Calculated properties

When ZB indium monoarsenide is calculated with PET-OMAD-S (machine-learned potential), the longitudinal speed of sound in a polycrystal is 4.004 km/s, the transverse speed of sound in a polycrystal is 2.173 km/s and the elastic Debye temperature is 236.9 K. In the lab, it shows a longitudinal speed of sound of 4.35 km/s, a transverse speed of sound of 2.35 km/s and a Debye temperature of 248 K. We ran rev-vdW-DF2 on 2H-MoTe2 in P63/mmc and found that its lattice constant a is 3.535 Å and its lattice constant c is 14.07 Å. Experimentally, it has a = 3.51, c = 14 Å (C7). When the B2 WMo(110) surface in Pm-3m (6.7 Å thin film) is calculated with DFT-PBEsol, the surface energy is 3.42 J/m2. When MoVS4 in Pmmn is calculated with PBE+D3(BJ), the energy of formation is -0.98 eV/atom. We ran DFT-PBEsol on InGa4P5 in Cm and found that its hole mass (harmonic mean over directions) is 0.213 m_e, its shear modulus (Hill average) is 47.72 GPa, its Young's modulus (Hill average) is 119.5 GPa, its Poisson's ratio (Hill average) is 0.253 and its Vickers hardness (empirical estimate) is 7.206 GPa. When the c-boron monoarsenide(110) surface (10.2 Å thin film) is calculated with DFT-PBE, the mean distance to the nearest neighbour is 2.052 Å, the distance between the film's outermost nuclei is 8.857 Å and the shortest distance between two atoms is 2.011 Å. When the wurtzite aluminium arsenide(10-10) surface in P63mc (6.9 Å thin film) is calculated with PET-OMAD-S (machine-learned potential), the surface energy is 0.69 J/m2. We ran DFT (LDA) on a sheet of 3R-molybdenum(IV) selenide in R3m (2 layers thick) and found that its hole mass (harmonic mean over directions) is 1.268 m_e. We ran DFT-r2SCAN on the 4H-germanium(0001) surface (13.4 Å layer with hydrogen surface passivation) and found that its calculated smallest direct gap is 0.544 eV. When NiNbO4 in P2/c is calculated with DFT-PBEsol, the net moment is 0.17 μB/atom. When Y2InGa3N6 in P31m is calculated with HSE06@PBE, the calculated band gap is 2.08 eV. When the Li2PdH4(101) surface in I4/mmm (7.4 Å thin film) is calculated with DFT-PBE, the distance between the film's outermost nuclei is 5.501 Å and the shortest distance between two atoms is 1.643 Å. When the ZrNbN2(11-20) surface in P-6m2 (4.6 Å thin film) is calculated with DFT-r2SCAN, the work function is 3.79 eV. We ran DFT-PBEsol on the (11-20) surface of NiCu in P-6m2 (4.9 Å film) and found that its work function is 4.60 eV. We ran DFT-PBEsol on Na3LiGa4S8 in P-4 and found that its density is 2.845 g/cm³, its mean distance to the nearest neighbour is 2.390 Å, its lattice constant a is 6.192 Å, its lattice constant c is 9.305 Å, its mean distance from Na to its 4 nearest neighbours is 2.725 Å and its mean distance from Li to its 4 nearest neighbours is 2.586 Å. When O incorporated on the N sublattice (ON) (site 4 of 4) in GeSi2N4 in R3m (1/16 substitution) is calculated with MACE-MPA-0 (machine-learned potential), the substitution energy is -1.85 eV. When a sheet of Sn3GeC4 is calculated with DFT-HSE06, the ionization energy is 5.00 eV. When TaNbS3Se in P3m1 is calculated with DFT (LDA) (remark: doubtful), the density of states within about 0.4 eV of the Fermi level is 0.661 states/eV per atom. When the YInTeSe(11-20) surface in R3m (4.2 Å thin film) is calculated with DFT-PBEsol, the ionization energy is 5.01 eV. When Mg2CuAuSn2 in P-4m2 is calculated with LAK (remark: doubtful: it includes the strain energy of another functional's geometry), the energy of mixing from MgCuSn and MgAuSn in the F-43m structure is -4.431 meV/atom. When NaTlGa2Te4 in I422 is calculated with DFT-PBEsol, the bulk modulus is 27 GPa. We ran DFT-r2SCAN on Y2InGaAl2N6 in P1 and found that its volume is 13.5 Å³/atom. We ran DFT-PBEsol on In incorporated on the Sn sublattice (InSn) in Hf2CSn MAX phase (1/8 substitution) and found that its density of states within about 0.4 eV of the Fermi level is 0.332 states/eV per atom. When Bi2AlGaO6 in R3 is calculated with PBE+D3(BJ), the energy of formation is -1.90 eV/atom.